With hybrid DFT (HSE06), we obtain for orthorhombic Ge7SiO16 in Cmmm an E_f of -1.81 eV/atom.